DFT results

r2SCAN meta-GGA run on Pt5SiSn [No. 123] finished: bulk modulus = 224 GPa
an optimally tuned hybrid (PBE-based) run on CdCsTe3Tm [No. 63] (remark: 4f levels left out) finished: computed excess of the least direct gap over the band gap, by the optimally tuned hybrid = 0.08 eV, tuned share of exact exchange at short range = 37.8 %, spread of the Wannier function that it's tuned on = 3.19 Å²
r2SCAN+rVV10, at 300 K with vibrations run on In16BiAs15 [I-43m] finished: volume at 300 K with vibrations by r2SCAN = 28.82 Å³ per atom
r2SCAN meta-GGA run on Ag24AsS32Sb7 [No. 8], (1 0 0) surface plane finished: surface energy = 0.18 J/m²
r2SCAN+rVV10 run on AlHf3N [No. 63] finished: shear modulus = 110 GPa, Young's modulus = 270 GPa [experiment: AlHf3N (phase not stated): shear modulus = 100 GPa (ceramic), Young's modulus = 246 GPa (ceramic)]
r2SCAN meta-GGA run on Ag3HfTe4 [No. 215], (1 0 0) surface plane finished: work function = 5.06 eV
HSE06 hybrid DFT run on ordered Sn0.5Ge0.5Se [No. 26] finished: computed least direct gap = 1.48 eV, computed band gap with spin-orbit coupling = 1.10 eV
r2SCAN+rVV10 run on Ni6Sc3Zn2 [No. 229] finished: volume = 14.0 Å³ per atom